Computed values

1. Ag3Co4Si4 in I-43m: LDA theoretical band gap Eg 0.0 eV
2. MnTiF6 in P-1: PBEsol net magnetization 0.0 μ_B/atom
3. NbAuAl2 in P4/mmm, -2% biaxial strain in the (100) plane: optB88-vdW theoretical band gap Eg 0.0 eV
4. HgZn4Se4Te in Imm2: LDA enthalpy of formation -0.5 eV per atom
5. Ga5As4Sb in Cm: HSE06 theoretical band gap Eg 0.9 eV
6. LiScNiSi in F-43m: rev-vdW-DF2 CBM effective mass 0.91 m_e
7. Hg4MgSeTe4 in R3m: PET-OMAD-S (machine-learned potential) elastic stiffness coefficient c44 8.77 GPa, νH 0.384, isotropic aggregate VP 2.802 km/s, transverse acoustic velocity vT in polycrystalline form 1.216 km/s, θD from the mean sound velocity 127.3 K
8. hcp Ru in P6_3/mmc: HSE06 D(E) averaged from about 0.4 eV below to about 0.4 eV above EF 0.603 states/eV per atom
9. CsBiSeS in Cm: PBEsol (remark: doubtful) total (electronic + ionic) dielectric constant 34
10. AgZn2BO4 in I-42m: PBEsol θD from the mean sound velocity 409.9 K
11. ScPd2Ga in P4/mmm: optB88-vdW D(E) averaged from about 0.2 eV below to about 0.2 eV above EF 0.594 states/eV per atom, ⟨vF⟩ 4.610 10⁵ m/s
12. Si5C2Ge3 in R3m, at 4 GPa: HSE12s mean atomic volume 16 Å^3/atom